First-principles data

WC gives BST 50/50 [Amm2, #38] (remark: doubtful) a directionally averaged hole effective mass (harmonic mean) of 1.178 m₀.

DFT-LDA gives Ba4Zr3SnO12 [Im-3m, #229] (remark: doubtful) a directionally averaged hole effective mass (harmonic mean) of 1.123 m₀.

DFT (PBE) predicts that Al2PAs [R3m] has a directionally averaged hole effective mass (harmonic mean) of 0.281 m₀.

DFT (PBE) gives Ag5Cl3I2 [Immm, #71] ((001) in-plane biaxial strain of +1%) (remark: doubtful) a directionally averaged hole effective mass (harmonic mean) of 0.596 m₀.

DFT-LDA gives a sheet of MoS2 (+1% uniaxial strain along a shortest lattice vector) (remark: doubtful) a directionally averaged hole effective mass (harmonic mean) of 2.875 m₀.

DFT-LDA gives Ba2BiTaO6 [Fm-3m, #225] (in the Pb2BiTaO6 lattice) a directionally averaged hole effective mass (harmonic mean) of 0.351 m₀.

Measurements on CdSe (P63mc) find a hole mass of 0.6 m_e (density-of-states). DFT (PBEsol) gives zinc blende cadmium(II) selenide [F-43m, #216] a directionally averaged hole effective mass (harmonic mean) of 0.129 m₀.

DFT (PBEsol) gives CTiO4 [I4_1/amd, #141] a directionally averaged hole effective mass (harmonic mean) of 1.954 m₀.

PW91 predicts that SrCaTi2O6 [P4mm, #99] has a directionally averaged hole effective mass (harmonic mean) of 1.395 m₀.

AM05+U predicts that Pb2Zn2S3Se [P3m1, #156] (in the Cd2Zn2S3Se lattice) has a directionally averaged hole effective mass (harmonic mean) of 1.003 m₀.

DFT (PBE) gives zinc metavanadate [C2, #5] ((001) in-plane biaxial strain of +2.4%) (remark: doubtful: this method may have relaxed the cell to another structure than the given one) a directionally averaged hole effective mass (harmonic mean) of 2.303 m₀, an energy difference ΔE with respect to the unstrained lattice of 4.308 meV/atom and an average in-plane stress (σ_xx + σ_yy)/2 (tensile > 0) of 2.031 GPa.

PBEsol+D3(BJ) gives In2GaAlO6 [P-6m2, #187] a directionally averaged hole effective mass (harmonic mean) of 1.849 m₀.

PBE+D3(BJ) gives W4Se7S [Cm, #8] (+0.75% shear deformation between [001] and [010]) a directionally averaged hole effective mass (harmonic mean) of 0.821 m₀, an energy difference ΔE with respect to the unstrained lattice of 0.290 meV/atom and a shear stress τ of 0.631 GPa.

rSCAN predicts that lanthanum scandium oxide [P3m1, #156] (under 8 GPa pressure) (remark: doubtful) has a directionally averaged hole effective mass (harmonic mean) of 2.064 m₀.

rev-vdW-DF2 predicts that germanium(II) fluoride [P2_12_12_1, #19] ((100) in-plane biaxial strain of +0.5%) has a directionally averaged hole effective mass (harmonic mean) of 2.442 m₀, an energy difference ΔE with respect to the unstrained lattice of -0.087 meV/atom and an average in-plane stress (σ_xx + σ_yy)/2 (tensile > 0) of 0.157 GPa.

DFT (PBEsol) gives NaBa4Bi3O [I4/mcm, #140] a directionally averaged hole effective mass (harmonic mean) of 0.574 m₀.

DFT (PBE) predicts that Li4AgCuP2 [R3m, #160] has a directionally averaged hole effective mass (harmonic mean) of 0.202 m₀.

DFT (PBEsol) predicts that HgCd3S2Se2 [Pmm2, #25] (remark: doubtful: the gap is so narrow that the bands may be inverted) has a directionally averaged hole effective mass (harmonic mean) of 0.114 m₀.

DFT (PBEsol) gives a nanosheet of indium(II) selenide (uniaxial strain of +1.2% in the sheet plane, transverse to the shortest primitive vector) (remark: doubtful) a directionally averaged hole effective mass (harmonic mean) of 3.191 m₀.

mBJ gives Pb2HfTiO6 [Fm-3m, #225] a directionally averaged hole effective mass (harmonic mean) of 0.552 m₀.

DFT (PBEsol) predicts that lanthanum aluminium oxide [Imma, #74] (uniaxially strained by -1% along [001]) (remark: doubtful) has a directionally averaged hole effective mass (harmonic mean) of 1.721 m₀.

DFT-LDA gives YGaO3 [R32] (remark: doubtful) a directionally averaged hole effective mass (harmonic mean) of 1.966 m₀.

DFT (PBEsol) predicts that indium monoiodide [Cmcm, #63] (uniaxial ε_[010] = +1.6%, ε_⊥ = 0) has a directionally averaged hole effective mass (harmonic mean) of 0.200 m₀, an energy difference ΔE with respect to the unstrained lattice of 1.021 meV/atom and a tension-positive uniaxial stress of 0.582 GPa.

DFT (PBE) predicts that YScB2O6 [R-3, #148] (+3% biaxial strain in (0001), no Poisson relaxation) has a directionally averaged hole effective mass (harmonic mean) of 1.774 m₀, an energy difference ΔE with respect to the unstrained lattice of 22.71 meV/atom and an average in-plane stress (σ_xx + σ_yy)/2 (tensile > 0) of 10.62 GPa.

DFT-LDA predicts that AlB7N8 [Pmm2] (at 3 GPa) has a directionally averaged hole effective mass (harmonic mean) of 1.224 m₀.

DFT-LDA predicts that Sr2ScTaO6 [P4/mmm, #123] (+5.4% shear deformation between [110] and [001]) (remark: doubtful) has a directionally averaged hole effective mass (harmonic mean) of 1.408 m₀.

r2SCAN meta-GGA predicts that YInAlN3 [P3m1, #156] (-3% biaxial strain in (0001), no Poisson relaxation) has a directionally averaged hole effective mass (harmonic mean) of 0.714 m₀.

DFT (PBE) predicts that YInN2 [R-3m, #166] has a directionally averaged hole effective mass (harmonic mean) of 0.616 m₀, a Hill-averaged shear modulus G_H of 76.37 GPa, a VRH Young's modulus of 197.1 GPa, a stiffness matrix element C11 of 301.9 GPa and a stiffness matrix element C12 of 99.17 GPa.

rSCAN predicts that Pb2TiSnO6 [I4mm] has a directionally averaged hole effective mass (harmonic mean) of 0.649 m₀.

DFT (PBE) predicts that Ga4AlAs5 [I-4] has a directionally averaged hole effective mass (harmonic mean) of 0.079 m₀.

DFT (PBE) gives Cd2HgZn2S5 [Cm, #8] a directionally averaged hole effective mass (harmonic mean) of 0.273 m₀.

DFT (PBE) gives InGa2Al3N6 [Cm, #8] (+2.25% shear deformation between [010] and [100]) a directionally averaged hole effective mass (harmonic mean) of 0.684 m₀, an energy difference ΔE with respect to the unstrained lattice of 1.647 meV/atom and a shear stress τ of 1.980 GPa.